## As4Se3 (R-3m), at 3 GPa
rev-vdW-DF2 results
wavenumber of the lowest-lying optical phonon at the Brillouin zone centre (negative if imaginary): 48.60 cm^-1

## Sr<sub>4</sub>Te<sub>2</sub>BrCl<sub>3</sub> (Cm, no. 8)
DFT (r2SCAN) results
wavenumber of the lowest-lying optical phonon at the Brillouin zone centre (negative if imaginary): 51.01 cm^-1
average high-frequency dielectric constant: 3.793
static refractive index n(0) averaged over directions: 1.948